Simulation summary

formula, functional, result, measured
orthorhombic calcium bismuth tantalate, r2SCAN, electron Frohlich coupling 2.92; electron polaron binding 188 meV; electron polaron mass 2.1 m_e; mean longitudinal polar phonon 63 meV, -
NiAs-type titanium monoselenide, r2SCAN, energy of formation -1.25 eV per atom, "TiSe (phase not stated): formation enthalpy -222 kJ/mol (298.15 K, provisional value, uncertainty 42 kJ/mol, phase homogeneity range uncertain, calorimetry)"